With PBEsol, we obtain for the band of the Hf-Cl stretch of Cl bonded to Hf (the lower in wavenumber of 2 such; one mode per cell) at the reacting site after the step O-HfCl3* + N2H4 → O-HfCl2(NHNH2)* + HCl (earlier: HfCl4 binds at O-H and loses Cl as HCl) on α-cristobalite SiO2(101) with 4.9 single silanols per nm² (1.6 nm² cell) (remark: not checked against measurements; another conformer than in r2SCAN+rVV10; the product may have lower forms; less sure, as it couples to atoms that were held; rough, from few k-points) an IR band intensity per simulation cell (sum over both field directions parallel to the surface) of 210 km/mol.